With r2SCAN, we obtain for tetragonal Ag2 Li1 P1 S4 (I-42m) a mass density of 3.72 g/cm^3, an energy relative to the most stable decomposition products of 22 meV atom⁻¹ and a cohesive energy of 3.33 eV per atom. Calculations on orthorhombic Al2 Ga3 Ti3 (Pmmm) with r2SCAN yield a ΔE$_{f}$ of -0.47 eV per atom. With r2SCAN+rVV10, we obtain for orthorhombic Al1 C3 La3 (Pmma) a K$_{0}$ of 65 GPa. Calculations on chalcopyrite silver indium telluride with the study of doping limits (r2SCAN, against HSE06's band edges) yield an n-type dopability limit below the conduction-band minimum (CBM) of -0.01 eV and a p-type doping limit relative to the valence band maximum of -0.14 eV. With r2SCAN, we obtain for NiRhAs (P4/nmm) a K$_{0}$ of 208 GPa. With r2SCAN, we obtain for cubic Cd1 Ir1 (Pm-3m) a mass density of 15.35 g/cm^3, a cohesive energy of 3.80 eV per atom and a total density of states (TDOS) at E$_{F}$ of 0.642 per eV per atom. With an estimate of Ce³⁺'s light (r2SCAN+U ΔSCF and a learned potential's force constants, scaled to measurement), we obtain for tetragonal H2 Sr2 Te1 (I4/mmm) an estimated photon energy of 5d → 4f emission from trivalent cerium of 1.99 eV. Calculations on rhombohedral Li7 O6 Ta1 (R3) with r2SCAN yield a volume per atom of 9.2 Å³/atom. With r2SCAN+rVV10, we obtain for orthorhombic Cl1 O3 Sb1 Te1 (Pnma) a total magnetic moment per atom of 0.00 Bohr magnetons per atom. With derived from HSE06, and from the study of doping limits (r2SCAN, against HSE06's band edges), we obtain for RhTaO4 (I41md) a doping-limit window width of 0.95 eV. Calculations on the (100) surface of monoclinic Ni1 Rh1 Y3 (P2$_{1}$/m) with RPBE yield a RPBE E$_{ads}$(H$_{2}$O, molecular) of -0.66 eV. Calculations on orthorhombic LiMgPO$_{4}$ (lithium magnesium phosphate) (Pnma) with r2SCAN yield a ΔE$_{f}$ of -2.77 eV per atom.